{"formula": "Pt2IBr3", "sg": "P1, #1", "case": "(001) biaxial strain, ε = -1%", "xc": "DFT (r2SCAN)", "lowest zone-centre optic mode frequency (negative when imaginary) [1/cm]": 30.04, "average high-frequency dielectric constant": 6.375, "mean long-wavelength refractive index": 2.525}
{"formula": "ScLa2Y", "sg": "I-4m2", "xc": "hybrid DFT (HSE06)", "average Fermi velocity [10⁵ m/s]": 2.791}
{"formula": "MnFeB2", "sg": "Amm2", "case": "+3% biaxial strain in the (001) plane", "xc": "hybrid DFT (HSE06)", "calculated VBM–CBM gap [eV]": 0.00}
{"formula": "ZrSe2Cl2", "sg": "C2/m, #12", "xc": "vdW-DF3-opt1", "volume [Å³/atom]": 24.2}
{"formula": "TaZrTi2N4", "sg": "Pmm2", "xc": "hybrid DFT (HSE06)", "D(E) averaged from about 0.2 eV below to about 0.2 eV above EF [states/eV per atom]": 0.345}
{"formula": "Ca3BBiO3", "sg": "P63/mmc, #194", "xc": "MACE-MPA-0+D3(BJ) (machine-learned potential)", "stiffness matrix element C44 [GPa]": 34.07, "Poisson's ratio (Hill)": 0.213, "vL (polycrystal) [km s⁻¹]": 4.909, "polycrystalline shear wave velocity [km s⁻¹]": 2.965, "Debye temperature from elastic wave velocities [K]": 371.6}
{"formula": "MgK2ZnH6", "sg": "Fm-3m, #225", "xc": "hybrid DFT (HSE06)", "volume [Å³/atom]": 12.1}
{"formula": "LiNbO2", "sg": "P63/mmc, #194", "case": "uniaxial ε_[11-20] = +3%, ε⊥ = 0", "xc": "PET-MAD-S 1.6+D3(BJ) (machine-learned potential)", "ΔE vs. the undeformed cell [meV/atom]": 9.422, "stress along the uniaxial loading direction (positive for tension) [GPa]": 10.41}